Calculated properties

Within DFT (r2SCAN), Cd5Hg2S6Se in Imm2, #44 ([100] axis strained uniaxially by -1%) is found to have a lowest optical phonon at the zone centre (negative if imaginary) of 15.94 cm⁻¹.
Within MACE-MPA-0 (machine-learned potential), TiNi5 in Cmmm, #65 ([001] axis strained uniaxially by -1%) is found to have a lowest optical phonon at the zone centre (negative if imaginary) of 148.2 cm⁻¹.
Within SOGGA, D022 Pd3In (under biaxial strain of +2% in the (110) plane) is found to have a lowest optical phonon at the zone centre (negative if imaginary) of 134.7 cm⁻¹.
TlGeI3 in R-3, #148 (keeping the TlSnI3 lattice) was studied in PET-OMat-S (machine-learned potential), where its lowest optical phonon at the zone centre (negative if imaginary) equals 16.07 cm⁻¹.
Within PET-MAD-S 1.6 (machine-learned potential), KLa2NbO6 in C2/m, #12 (under biaxial strain of +2% in the (001) plane) is found to have a lowest optical phonon at the zone centre (negative if imaginary) of 84.29 cm⁻¹.
Cu2InScO4 in C2/m was studied in DFT (PBEsol), where its lowest optical phonon at the zone centre (negative if imaginary) equals 60.68 cm⁻¹, its mean lattice thermal conductivity at 300 K equals 13.29 W/(m K) and its mean lattice thermal conductivity at 300 K with a single isotope of each element equals 13.40 W/(m K).
Within PET-OMAD-S (machine-learned potential), ordered Cd0.4Hg0.4Zn0.2S in R3m, #160 (under biaxial strain of -1.5% in the (0001) plane) is found to have a lowest optical phonon at the zone centre (negative if imaginary) of 20.20 cm⁻¹.
Within DFT (PBEsol), WNbC2 in R3m, #160 is found to have a lowest optical phonon at the zone centre (negative if imaginary) of 166.4 cm⁻¹.
CaNi2InZn2 in P-3m1, #164 was studied in HSE03, where its lowest optical phonon at the zone centre (negative if imaginary) equals 89.65 cm⁻¹.
Within MACE-MPA-0 (machine-learned potential), CuCdAlS3 in Cm, #8 (under biaxial strain of -2% in the (001) plane) is found to have a lowest optical phonon at the zone centre (negative if imaginary) of 54.68 cm⁻¹.
PdCuO2 in R-3m, #166 was studied in DFT (r2SCAN), where its lowest optical phonon at the zone centre (negative if imaginary) equals 151.8 cm⁻¹.
Within SevenNet-0 (machine-learned potential), LaPtSb in P63/mmc is found to have a lowest optical phonon at the zone centre (negative if imaginary) of 25.07 cm⁻¹.